Simulation summary

| compound | symmetry | case | theory | remark | relaxation volume for q = +1, EF at the VBM [Å^3] | relaxation volume at charge +1, Fermi level at the bottom of the conduction band [Å^3] |
|---|---|---|---|---|---|---|
| cubic BAs | F-43m | interstitial Li, in the lowest form on its migration path | DFT-PBEsol | not checked against measurements | 7.4 | 6.2 |